Formula; observed; Functional; Remark; Result
BaSrTi₂O₆(110) [perovskite (100)]/BaCO₃(101) heterojunction; -; r²SCAN+rVV10 with HSE06 band edges; -; "valence band discontinuity ΔE_v (positive if higher in the film) 0.44 eV; conduction band discontinuity ΔE_c (positive if higher in the film) -2.52 eV"
I-42d CuAlSe2(110) on Fm-3m PbSe(110); -; r²SCAN+rVV10 with HSE06 band edges; this method missed its lab check; "valence band discontinuity ΔE_v (positive if higher in the film) -0.18 eV; conduction band discontinuity ΔE_c (positive if higher in the film) 1.98 eV"
Pm-3m Sr3BiN(110) on Pnma Sb2S3(101); -; r²SCAN+rVV10 with HSE06 band edges; this method missed its lab check; "valence band discontinuity ΔE_v (positive if higher in the film) 1.84 eV; conduction band discontinuity ΔE_c (positive if higher in the film) 0.63 eV"
AgInS₂(101)/ZnGeAs₂(101) heterojunction, fit 2; -; HSE06; this method missed its lab check; "valence band discontinuity ΔE_v (positive if higher in the film) -0.40 eV; conduction band discontinuity ΔE_c (positive if higher in the film) 0.01 eV"
Pbca ZnAs(100) on Pnna GeAsSe(001); -; r²SCAN+rVV10 with HSE06 band edges; -; "valence band discontinuity ΔE_v (positive if higher in the film) 0.91 eV; conduction band discontinuity ΔE_c (positive if higher in the film) -0.39 eV"
Bi₂Te₃(0001)/AgInTe₂(110) heterojunction; -; r²SCAN+rVV10 with HSE06 band edges; -; "valence band discontinuity ΔE_v (positive if higher in the film) -0.05 eV; conduction band discontinuity ΔE_c (positive if higher in the film) -0.77 eV"
Pb₂ZrTiO₆(100) [perovskite (110)]/ZnCN₂(100) heterojunction; -; r²SCAN+rVV10 with HSE06 band edges; -; "valence band discontinuity ΔE_v (positive if higher in the film) 1.12 eV; conduction band discontinuity ΔE_c (positive if higher in the film) -0.69 eV"
MgGeAs₂(110)/La₂Si₂O₇(001) heterojunction; -; r²SCAN+rVV10 with HSE06 band edges; -; "valence band discontinuity ΔE_v (positive if higher in the film) 3.23 eV; conduction band discontinuity ΔE_c (positive if higher in the film) -2.20 eV"
R3m GeTe(11-20) on P-3m1 BaMg2P2(10-11); -; r²SCAN+rVV10 with HSE06 band edges; this method missed its lab check; valence band discontinuity ΔE_v (positive if higher in the film) 0.66 eV
V₂MoO₈(010)/cubic PbTiO₃(110) heterojunction; -; r²SCAN+rVV10 with HSE06 band edges; this method missed its lab check; "valence band discontinuity ΔE_v (positive if higher in the film) -0.62 eV; conduction band discontinuity ΔE_c (positive if higher in the film) -1.36 eV"
GaAs(100)/CuBr(100) heterojunction, fit 2; the interface of GaAs with CuBr: valence band offset 0.85 eV (GaAs's edge is the higher, photoemission); r²SCAN+rVV10 with HSE06 band edges; not checked against measurements; valence band discontinuity ΔE_v (positive if higher in the film) 0.09 eV
I4mm BaSrTi2O6(100) [perovskite (110)] on Fd-3m MgAl2O4(110); -; r²SCAN+rVV10 with HSE06 band edges; -; "valence band discontinuity ΔE_v (positive if higher in the film) 0.66 eV; conduction band discontinuity ΔE_c (positive if higher in the film) -3.31 eV"
CdSnP₂(100)/ZnSnAs₂(100) heterojunction, fit 2; -; r²SCAN+rVV10; not checked against measurements; "valence band discontinuity ΔE_v (positive if higher in the film) -0.40 eV; conduction band discontinuity ΔE_c (positive if higher in the film) 0.16 eV"
InP(110)/BiSe₂(100) heterojunction; -; r²SCAN+rVV10 with HSE06 band edges; -; "valence band discontinuity ΔE_v (positive if higher in the film) -0.45 eV; conduction band discontinuity ΔE_c (positive if higher in the film) 0.23 eV"
Fm-3m BaF2(111) on Pnma BaCu2Se2(101); -; r²SCAN+rVV10 with HSE06 band edges; -; "valence band discontinuity ΔE_v (positive if higher in the film) -5.59 eV; conduction band discontinuity ΔE_c (positive if higher in the film) 1.56 eV"
TiCoSb(100)/PtAs₂(100) heterojunction; -; r²SCAN+rVV10 with HSE06 band edges; -; "valence band discontinuity ΔE_v (positive if higher in the film) -0.45 eV; conduction band discontinuity ΔE_c (positive if higher in the film) 0.31 eV"
CdZnTe₂(100) [zincblende (110)]/cubic C(110) heterojunction; -; r²SCAN+rVV10 with HSE06 band edges; this method missed its lab check; valence band discontinuity ΔE_v (positive if higher in the film) 0.15 eV
I-42d ZnSnSb2(110) on Pnnm FeSe2(001); -; r²SCAN+rVV10 with HSE06 band edges; -; "valence band discontinuity ΔE_v (positive if higher in the film) 0.74 eV; conduction band discontinuity ΔE_c (positive if higher in the film) -0.51 eV"
P4mm BaTiO3(100) on C2/m Y2Si2O7(110); -; r²SCAN+rVV10 with HSE06 band edges; -; "valence band discontinuity ΔE_v (positive if higher in the film) 0.72 eV; conduction band discontinuity ΔE_c (positive if higher in the film) -2.61 eV"
ZnGa₂O₄(100)/orthorhombic CsPbBr₃(010) heterojunction; -; r²SCAN+rVV10 with HSE06 band edges; this method missed its lab check; "valence band discontinuity ΔE_v (positive if higher in the film) -3.29 eV; conduction band discontinuity ΔE_c (positive if higher in the film) -0.35 eV"
CaI₂(0001)/Bi₂Te₃(0001) heterojunction; -; r²SCAN+rVV10 with HSE06 band edges; -; "valence band discontinuity ΔE_v (positive if higher in the film) -1.58 eV; conduction band discontinuity ΔE_c (positive if higher in the film) 2.61 eV"
IrSb₃(110)/CdZnTe₂(100) [zincblende (110)] heterojunction; -; r²SCAN+rVV10 with HSE06 band edges; -; "valence band discontinuity ΔE_v (positive if higher in the film) 0.87 eV; conduction band discontinuity ΔE_c (positive if higher in the film) 0.04 eV"
Fm-3m Li2O(111) on Cmc21 Si2N2O(100); -; r²SCAN+rVV10 with HSE06 band edges; this method missed its lab check; "valence band discontinuity ΔE_v (positive if higher in the film) 2.95 eV; conduction band discontinuity ΔE_c (positive if higher in the film) 2.97 eV"
AcBr₃(101̄0)/InSb(111)A heterojunction; -; r²SCAN+rVV10 with HSE06 band edges; -; "valence band discontinuity ΔE_v (positive if higher in the film) -3.13 eV; conduction band discontinuity ΔE_c (positive if higher in the film) 1.73 eV"